First-principles data

BEEF-vdW gives Y3SiC (Pm-3m) an enthalpy of formation of -0.50 eV/atom. PET-OMat-S+D3(BJ) (machine-learned potential) predicts that kawazulite (Bi2Te2Se) (-1.5% axial strain in the [1-100] direction) has a ΔE vs. the undeformed cell of 1.039 meV/atom and a uniaxial tensile stress (negative in compression) of -0.641 GPa. r2SCAN predicts that CaSr4Se3S2 (Cm, #8) has a static k value of 11.9. HSE06 predicts that Co2VSi2 (I4/mmm) has a theoretical energy band gap of 0.00 eV. HSE12 predicts that BiSbSeTe2 (P2/m, #10) (+1.5% axial strain in the [010] direction) has a theoretical energy band gap of 0.58 eV. PBEsol predicts that Ti3AuZn2 (P4mm, #99) (remark: without LO-TO splitting) has a highest-frequency Γ mode without LO–TO splitting of 292 cm-1. HSEsol gives Ba3SrTaNbS9 (P3m1) a theoretical energy band gap of 1.20 eV. PET-OMat-S (machine-learned potential) gives Rh3Zn2Sb (P-3m1, #164) (+3% axial strain in the [11-20] direction) a volume per atom of 15.1 Å³ per atom. PBEsol gives Y4Zr2CN5 (C2/m, #12) an enthalpy of formation of -1.63 eV/atom. MACE-MPA-0+D3(BJ) (machine-learned potential) predicts that CaZn3O4 (R-3m, #166) has a bulk modulus B0 of 160 GPa. PBEsol gives Sc3CoIn2 (P4/mmm, #123) (ε_biax = +2.4% in the (110) plane, all other strains zero) (remark: without LO-TO splitting) a highest-frequency Γ mode without LO–TO splitting of 252 cm-1. PBEsol gives YAgZn2 (Fm-3m) a bulk modulus B0 of 87 GPa.